Simulation summary

HSE06 hybrid DFT run on Li2O [Pnma], -1.5% uniaxial strain along [001] finished: computed VBM–CBM gap = 7.68 eV; vs measured: unstrained Li2O (Fm-3m): band gap = 8.0 eV (single crystal)